r2SCAN+rVV10 run on Mg10Sb2Te7 in C2 finished: E_form = -0.85 eV atom⁻¹